Calculated properties

delta3-molybdenum mononitride by r²SCAN => n(Mo 4d) per atom summed over filled states 4.5, occupied Mo 4d band center relative to the Fermi level -3.91 eV, n(N 2p) per atom summed over filled states 4.1, occupied N 2p band center relative to the Fermi level -5.81 eV
monoclinic Eu<sub>2</sub>CN<sub>2</sub>Br<sub>2</sub> [C2/m] by r²SCAN => n(N 2p) per atom summed over filled states 3.9, normalized first moment of the occupied N 2p projected density of states about the VBM -5.84 eV, n(Br 4p) per atom summed over filled states 5.4, normalized first moment of the occupied Br 4p projected density of states about the VBM -5.11 eV
AlVMoO6 [P42nm] by r²SCAN+U => n(O 2p) per atom summed over filled states 4.9, normalized first moment of the occupied O 2p projected density of states about the VBM -3.51 eV
KH2C10O8S4 [P-1] by r²SCAN => n(K 3p) per atom summed over filled states 6.0, occupied K 3p band center relative to the Fermi level -12.41 eV, n(H 1s) per atom summed over filled states 0.4, occupied H 1s band center relative to the Fermi level -10.08 eV, n(C 2p) per atom summed over filled states 2.1, occupied C 2p band center relative to the Fermi level -6.53 eV
Sc12Fe6Al [Im-3] by r²SCAN => n(Sc 3d) per atom summed over filled states 1.9, occupied Sc 3d band center relative to the Fermi level -1.41 eV, n(Fe 3d) per atom summed over filled states 6.9, occupied Fe 3d band center relative to the Fermi level -2.30 eV, n(Al 3p) per atom summed over filled states 3.0, occupied Al 3p band center relative to the Fermi level -1.71 eV
monoclinic AuCs<sub>3</sub>Se [P2<sub>1</sub>/m] by r²SCAN+rVV10 => n(Cs 5p) per atom summed over filled states 6.0, normalized first moment of the occupied Cs 5p projected density of states about the VBM -9.77 eV, n(Au 5d) per atom summed over filled states 9.9, normalized first moment of the occupied Au 5d projected density of states about the VBM -3.39 eV, n(Se 4p) per atom summed over filled states 5.4, normalized first moment of the occupied Se 4p projected density of states about the VBM -1.62 eV
rhombohedral Al<sub>2</sub>Fe<sub>15</sub>Y<sub>2</sub> [R-3m] by r²SCAN => n(Y 4d) per atom summed over filled states 2.3, occupied Y 4d band center relative to the Fermi level -2.12 eV, n(Fe 3d) per atom summed over filled states 6.7, occupied Fe 3d band center relative to the Fermi level -2.45 eV, n(Al 3p) per atom summed over filled states 2.6, occupied Al 3p band center relative to the Fermi level -3.77 eV
tetragonal Tl<sub>2</sub>TeBr<sub>2</sub>Cl<sub>4</sub> [I4/m] by r²SCAN+rVV10 => n(Br 4p) per atom summed over filled states 5.3, normalized first moment of the occupied Br 4p projected density of states about the VBM -1.94 eV, n(Cl 3p) per atom summed over filled states 5.4, normalized first moment of the occupied Cl 3p projected density of states about the VBM -2.28 eV
tetragonal Rh<sub>4</sub>ZrMg<sub>2</sub>Ge [P4/mmm] by r²SCAN => n(Ge 4p) per atom summed over filled states 3.0, occupied Ge 4p band center relative to the Fermi level -4.51 eV
hexagonal V<sub>12</sub>As<sub>7</sub> [P-6] by r²SCAN => n(V 3d) per atom summed over filled states 4.1, occupied V 3d band center relative to the Fermi level -2.03 eV, n(As 4s) per atom summed over filled states 1.5, occupied As 4s band center relative to the Fermi level -12.41 eV, n(As 4p) per atom summed over filled states 3.8, occupied As 4p band center relative to the Fermi level -4.65 eV
monoclinic C<sub>5</sub>N<sub>5</sub>S<sub>3</sub>Cl [P2<sub>1</sub>/c] by r²SCAN+rVV10 => n(Cl 3p) per atom summed over filled states 5.0, normalized first moment of the occupied Cl 3p projected density of states about the VBM -3.68 eV
La8CoCu2 [C2/m] by r²SCAN => n(Cu 3d) per atom summed over filled states 9.6, occupied Cu 3d band center relative to the Fermi level -3.32 eV
orthorhombic BiAl₂Y₆ [Immm, No. 71] by r²SCAN => n(Bi 6p) per atom summed over filled states 3.7, occupied Bi 6p band center relative to the Fermi level -3.04 eV
RbZn2(HPO4)(PO4) [P-1] by r²SCAN => n(P 3p) per atom summed over filled states 1.1, normalized first moment of the occupied P 3p projected density of states about the VBM -5.03 eV, n(O 2p) per atom summed over filled states 5.2, normalized first moment of the occupied O 2p projected density of states about the VBM -2.88 eV
G-phase Co<sub>16</sub>Hf<sub>6</sub>Ge<sub>7</sub> by r²SCAN => n(Hf 5d) per atom summed over filled states 3.1, occupied Hf 5d band center relative to the Fermi level -2.50 eV, n(Co 3d) per atom summed over filled states 7.9, occupied Co 3d band center relative to the Fermi level -2.17 eV, n(Ge 4s) per atom summed over filled states 1.3, occupied Ge 4s band center relative to the Fermi level -10.19 eV
tetragonal calcium methanoate [P4<sub>3</sub>2<sub>1</sub>2] by r²SCAN+rVV10 => n(H 1s) per atom summed over filled states 0.8, normalized first moment of the occupied H 1s projected density of states about the VBM -5.13 eV, n(C 2p) per atom summed over filled states 1.9, normalized first moment of the occupied C 2p projected density of states about the VBM -5.52 eV, n(O 2p) per atom summed over filled states 4.8, normalized first moment of the occupied O 2p projected density of states about the VBM -2.59 eV